Computed values

Formula  Symmetry  Case  Functional  Remark  Result
F-43m CdTe containing 9.0×10²⁰ cm⁻³ of Br_Te defects (6.25% of Te sites)  -  periodic array of neutral dopants, at the undoped r2SCAN+rVV10 lattice, no spin-orbit coupling  HSE06 on r2SCAN geometries  not checked against measurements  band velocity relative to the undoped band's (corrected for the array's band folding, at the Fermi surface) 0.98; spectral weight kept by the unfolded band (at the Fermi surface) 74 %; share of the band on Br (at the Fermi surface) 4.0 %; share of the band on the replaced atom before doping (at the Fermi surface) 2.9 %
reaction AlH2(Cp)* → AlH2* + (Cp)* on Al-terminated D023-ZrAl3(110)  -  -  harmonic transition-state theory on r2SCAN+rVV10//rev-vdW-DF2  the same calculation in rev-vdW-DF2 missed its lab check on barriers  log10 of the forward rate constant in s⁻¹ (200 °C) 6.4; log10 of the forward rate constant in s⁻¹ (300 °C) 7.5; log10 of the forward rate constant in s⁻¹ (400 °C) 8.3; log10 of the backward rate constant in s⁻¹ (300 °C, per site at unit coverages) 10.6; log10 of the reaction probability per collision from the gas (300 °C) 0.0
boron monoarsenide  F-43m  in biaxial tension in (111), equal strains in the plane, free along its normal  r2SCAN meta-GGA  -  lowest phonon frequency (over a small supercell's wavevectors without the translations, negative if imaginary, at 16% biaxial strain) 4.02 THz
reaction AlH(CH3)2* → AlH(CH3)* + CH3* on the Al/Ni termination of NiAl(110) precovered by iPr-amd at 1.2 per nm²  -  1.64 nm² cell, iPr-amd: N,N'-diisopropylacetamidinate  r2SCAN+rVV10//rev-vdW-DF2  this method puts whole depositions too far uphill  reaction energy (each species adsorbed separately) 0.08 eV